Computed values

Crystal & Space group & Case & Functional & Remark & Result \\
\hline
vacancy-compensated N-doped HfO$_{2}$ in the antipolar Pbca phase (anion sites 3.12% N, O sites 1.56% vacant) & - & coherent with the polar phase's (001) plane at 0% biaxial strain, in its own energetically preferred orientation, Hf$_{32}$O$_{61}$N$_{2}$ simulation cell & PBEsol & not checked against measurements & smallest pseudocubic lattice constant 5.020 Å; middle pseudocubic lattice parameter 5.054 Å; largest pseudocubic lattice parameter 5.224 Å \\
HfO2 & Pca21 & Sr on Hf's site next to Sr on Hf's site, charge 0, spin 1, about C1 symmetry, nucleus: Hf with 7 O at 2.02 to 2.27 Å, 4.01 Å from the atom with the most spin & HSE06 & the electron may be partly the host's own & site spin magnetisation (Voronoi-cell integration) 0.010 electrons; atomic p spin population ρ$_{p}$ (PAW sphere) 0.003 electrons; d contribution to the site's PAW-sphere spin magnetisation 0.006 electrons \\
2H-MoTe2 (P63/mmc) with V on 12.5% of the Mo sites (1.6×10²¹ cm⁻³) & - & bulk layered crystal, periodic array of neutral dopants, at the undoped r2SCAN+rVV10 lattice, no spin-orbit coupling & r2SCAN on r2SCAN+rVV10 geometries & not checked against measurements & E$_{C}$,K − E$_{CBM}$ (undoped host) 0.139 eV; doping-induced change in the separation of the K conduction valley from the CB minimum -0.015 eV; depth of the valence valley at K below the valence band edge in the undoped host 0.071 eV; change upon doping in how far the K valence valley lies below the VBM -0.041 eV \\
amorphous SiO$_{2}$ surface with 4.1 fluorine atoms per square nanometer & - & etch step (*O)SiF3 + *Si-F → *O-*Si + SiF4(g) (SiF4 leaving, with a neighbour's F; once the site has reacted with 2 HF), Si site with initial Si-F bond lengths of 1.56, 1.57 and 1.57 Å and Si-O of 1.60 Å, cleavage of the 1.60 Å bond, 1.45 nm² surface cell & HSE06-D3(BJ)//r2SCAN+rVV10 & r2SCAN+rVV10 missed its lab check on desorption; one patch of a glass that a learned potential made; one site of one small amorphous model; the surface is metastable, as it has a lower form & reaction energy (products separated) 2.63 eV; E$_{des}$ of the gaseous product 0.46 eV \\
V$_{2}$AlC & P6$_{3}$/mmc & oxygen trapped by the aluminum vacancy, O coordination: 2 Al + 2 V & r²SCAN & - & partial charge on oxygen from Bader analysis -1.64 e; Bader atomic volume of oxygen 12.6 Å^3 \\
CH$_{3}$CH$_{2}$I(ads) → C$_{2}$H$_{5}$(ads) + I(ads) on Rh(111) at a CH$_{2}$CHCH$_{2}$ precoverage of 3.0 nm⁻² & - & 1.01 nm² surface supercell & rev-vdW-DF2 & - & breaking C-I bond distance at the TS 2.85 Å; abs(ν$_{imag}$) at the TS, rigid slab 251 cm⁻¹; net Bader charge of the adsorbate at the transition state -0.04 e; ZPE correction to the forward barrier -0.05 eV \\
a-In–Ga–Zn–O with cation ratio In:Ga:Zn = 1:4:1 & - & O atom (bonded to 1 In, 1 Ga and 1 Zn; 2.89 Å from the defect) at an O vacancy (charge 0; the missing O was bonded to 1 In, 1 Ga and 2 Zn; nearest metals Zn at 1.7 Å, In at 1.7 Å, Zn at 1.8 Å, Ga at 2.4 Å and Ga at 3.6 Å) & HSE06 on r2SCAN geometries & such values missed their lab check; a learned potential made the glass & electric quadrupole coupling constant C_Q of the O-17 nucleus 4.31 MHz \\
CH3CHOH adsorbed on Ru(0001) precovered with 1.3 cod per nm² & - & 1.59 nm² cell, cod: 1,5-cyclooctadiene & rev-vdW-DF2 & - & q$_{Bader}$(ads) -0.29 e; change in work function due to adsorption -0.15 eV; largest harmonic frequency of the adsorbed species 3461 cm⁻¹ \\
Cu at the Σ5(001) twist GB in fcc Al & - & substituted for Al, areal solute concentration 2.51 atoms/nm² & r²SCAN & the solute changed the boundary's structure & shortest Cu–Al interatomic distance 2.51 Å; extra boundary-normal displacement of the grains compared with the clean boundary (positive = expansion) -0.05 Å \\
bare rutile SnO2(110) & - & ordered monolayer of the thiol C11H24S (R-SH → RS* + H*, R = undecyl, H* on a surface anion), 3.11 molecules per nm², 2 per cell & optB88-vdW on rev-vdW-DF2 geometries & not checked against measurements; sensitive to the slab's thickness & energy change per molecule on reaction of the gas with the uncoated surface (negative if energy is released) -3.05 eV \\
RhF$_{6}$/RhSi(011) (MnP-type, b < a < c setting, Si-terminated) with 10.1 F/nm² preadsorbed & - & 1.58 nm² surface supercell & rev-vdW-DF2 & the surface itself rearranges; it may split as it lands; the layer has a lower arrangement that the search missed; may include a further rebuilding of the surface & q$_{Bader}$(ads) -2.40 e; change in work function due to adsorption 0.44 eV; largest harmonic frequency of the adsorbed species 631 cm⁻¹ \\
Ga-Zn-O in the amorphous phase (Ga:Zn at. ratio 2:1) & - & O atom (bonded to 3 Ga and 1 Zn; to 2 Ga and 1 Zn without the defect; 1.76 Å from the defect) at an O vacancy holding one H (charge -1; as H on metal; the missing O was bonded to 3 Ga; nearest metals Ga at 1.5 Å, Ga at 2.0 Å, Zn at 2.7 Å, Ga at 2.8 Å and Zn at 3.4 Å) & LAK on r2SCAN geometries & such values missed their lab check; a learned potential made the glass; metals trap two of the electrons & electric quadrupole coupling constant C_Q of the O-17 nucleus 2.64 MHz \\
otherwise H-covered Ge(001)-2×1 & - & reaction SnCl3* + H* → SnCl2* + HCl(g) (elimination from an adsorbed fragment; the group's Cl leaves with the other site's H) at the two atoms of one dimer (Ge-SnCl3 and Ge-H), 2.56 nm² cell & HSE06-D3(BJ)//r2SCAN+rVV10 & not checked against measurements; no saddle was found; the path's product lies well above the lowest; the surface rearranged as it relaxed & activation energy 2.22 eV \\
bare m-ZrO$_{2}$($\bar{1}$11) surface & - & surface Zr atom (bonded to 6 O, and to Cl of the adsorbate; 1.3 Å below the adsorbate-free surface's top heavy atom; one of 2 alike) beside reacted SiH3Cl (split into SiH3 (on O) and Cl (on Zr)), coverage = 0.75/nm2 & r2SCAN ΔSCF on r2SCAN+rVV10 geometries & its lab check passed, but had no case like this; other products may be lower; less sure for a transition metal in a compound & Zr 3d5/2 chemical shift referenced to the substrate's own Zr 3d5/2 line 0.07 eV; Zr 3d5/2 initial-state shift vs. the substrate line 0.05 eV; final-state (screening) contribution to the Zr 3d5/2 binding energy shift from the substrate line 0.02 eV \\
non-defective Si–O bond near the monoclinic HfO$_{2}$(001)/amorphous SiO$_{2}$ interface & - & 0.6 Å into the amorphous SiO2 from interface 1, total charge 0, reaction: Si-O + HF → Si-F + H-O & r2SCAN + transition-state theory with a kT/h prefactor & one path at one site in one model; the bonds that change differ from those named; an end point may not be fully relaxed; not checked against measurements & decadic logarithm of the forward rate constant in 1/s, corrected for zero-point energy, at 125 °C -7.3; decadic logarithm of the forward rate constant in 1/s, corrected for zero-point energy, at 400 °C 1.2 \\
SiBr$_{2}$CH$_{3}$/MoSi$_{2}$(10$\bar{1}$1) (hexagonal phase, Si termination) & - & - & rev-vdW-DF2 & some starts fell apart, so it may be short-lived & nearest-neighbour distance from adsorbate Si to surface Si 2.37 Å; d_C–H of the adsorbed species 1.10 Å; d_C–Si of the adsorbed species 1.86 Å; max. Si-Br bond length (adsorbate) 2.26 Å \\